First-principles data

[DFT-HSE06] In2TeSe4 [I4/m], point defect Va(Se): (0/+2) level relative to the valence band maximum = 0.65 eV, (0/+2) level's depth below the conduction band minimum = 1.40 eV, (-2/0) level relative to the valence band maximum = 1.78 eV, (-2/0) level's depth below the conduction band minimum = 0.27 eV
[DD-RSH-CAM] ordered Hf0.5Ti0.5O2 [I41/a], point defect Hf(Ti): (0/+2) level relative to the valence band maximum = 1.24 eV, (0/+2) level's depth below the conduction band minimum = 4.72 eV
[DFT-HSE06] BN [F-43m], C on N's site next to a vacancy of B (remark: C_N–v_B(-3) may not be converged; C_N–v_B can rearrange into a lower defect): (-3/-2) level relative to the valence band maximum = 4.32 eV, (-3/-2) level's depth below the conduction band minimum = 1.47 eV
[DFT-HSE06] cubic indium oxide, Al(In)-Mg(In) (remark: the host may rearrange around Al_In–Mg_In(+1); the host may rearrange around Al_In–Mg_In(+2)): (+1/+2) level relative to the valence band maximum = 0.25 eV, (+1/+2) level's depth below the conduction band minimum = 2.36 eV
[DD-RSH-CAM] ordered Cd0.5Zn0.5S [Pna21], point defect S(Zn): (+1/+2) level relative to the valence band maximum = 0.56 eV, (+1/+2) level's depth below the conduction band minimum = 2.77 eV, (0/+1) level relative to the valence band maximum = 1.09 eV, (0/+1) level's depth below the conduction band minimum = 2.24 eV, (-1/0) level relative to the valence band maximum = 2.38 eV, (-1/0) level's depth below the conduction band minimum = 0.95 eV
[DD-RSH-CAM] hafnium disulfide (HfS2) [Fd-3m], point defect Al(Hf): (-1/+1) level relative to the valence band maximum = 0.63 eV, (-1/+1) level's depth below the conduction band minimum = 1.04 eV
[r2SCAN+rVV10 with HSE06 band edges] BiSnBS4 [P21], point defect Va(B): (-1/+1) level relative to the valence band maximum = 0.74 eV, (-1/+1) level's depth below the conduction band minimum = 1.31 eV, (-3/-1) level relative to the valence band maximum = 1.09 eV, (-3/-1) level's depth below the conduction band minimum = 0.96 eV
[DD-RSH-CAM] ordered Mg0.2Cd0.8S [I-4], point defect Cd(Mg) (remark: further charges may be stable): (0/+2) level relative to the valence band maximum = 0.27 eV, (0/+2) level's depth below the conduction band minimum = 2.99 eV
[DFT-HSE06] ZrP2S6 [P42/m], point defect N(S), on the crystallographic 8k site with (x, y, z) = (0.21, 0.31, 0.18): (-1/+1) level relative to the valence band maximum = 0.71 eV, (-1/+1) level's depth below the conduction band minimum = 1.79 eV
[DFT-HSE06] HgZn2Se3 [Cc], Se on Hg's site: (+1/+2) level relative to the valence band maximum = 0.11 eV, (+1/+2) level's depth below the conduction band minimum = 1.32 eV, (0/+1) level relative to the valence band maximum = 0.35 eV, (0/+1) level's depth below the conduction band minimum = 1.09 eV
[DFT-HSE06] Rb2Mg5As4 [Cmcm], Mg vacancy, site 4c at 0 0.01 0.25: (-1/0) level relative to the valence band maximum = 0.79 eV, (-1/0) level's depth below the conduction band minimum = 1.31 eV, (-2/-1) level relative to the valence band maximum = 0.93 eV, (-2/-1) level's depth below the conduction band minimum = 1.18 eV
[DFT-HSE06] ordered CdSe0.25S0.75 [Pmn21], point defect Va(Se) (remark: further charges may be stable): (0/+2) level relative to the valence band maximum = 1.35 eV, (0/+2) level's depth below the conduction band minimum = 0.69 eV
[DFT-HSE06] beta-silicon nitride [P63/m], Si(N)-Si(N): (0/+2) level relative to the valence band maximum = 1.20 eV, (0/+2) level's depth below the conduction band minimum = 4.58 eV, (-2/0) level relative to the valence band maximum = 4.97 eV, (-2/0) level's depth below the conduction band minimum = 0.81 eV
[DFT-HSE06] Ba2AsSe3Br [Pnma], point defect Ge(As): (0/+1) level relative to the valence band maximum = 0.40 eV, (0/+1) level's depth below the conduction band minimum = 2.19 eV, (-1/0) level relative to the valence band maximum = 0.92 eV, (-1/0) level's depth below the conduction band minimum = 1.67 eV
[DFT-HSE06] wolframite-type ScNbO4 [P2/c], interstitial Nb (remark: further charges may be stable): (+3/+5) level relative to the valence band maximum = 2.83 eV, (+3/+5) level's depth below the conduction band minimum = 2.38 eV, (+2/+3) level relative to the valence band maximum = 3.33 eV, (+2/+3) level's depth below the conduction band minimum = 1.87 eV, (+1/+2) level relative to the valence band maximum = 3.48 eV, (+1/+2) level's depth below the conduction band minimum = 1.73 eV
[DD-RSH-CAM] KCu4AsS4 [P21], point defect Cu(K): (-2/0) level relative to the valence band maximum = 2.23 eV, (-2/0) level's depth below the conduction band minimum = 0.55 eV